Simulation summary

At the PET-MAD-S 1.6 (machine-learned potential) level, Zr3Ir2RhGa3 in P-62m (remark: doubtful: it relaxed to a cell whose proportions differ from the given one's by over 8%) shows an elastic constant C44 of 95.01 GPa, a Poisson's ratio (Hill average) of 0.307, a longitudinal speed of sound in a polycrystal of 4.909 km/s, a transverse speed of sound in a polycrystal of 2.592 km/s and an elastic Debye temperature of 336.1 K.
At the LDA (VWN) level, L21 TiFe2Al shows a magnetic moment of 0.19 μB/atom. When TiFe2Al (phase not stated) is measured, the saturation moment per atom is 0.0275 μB (4.2 K).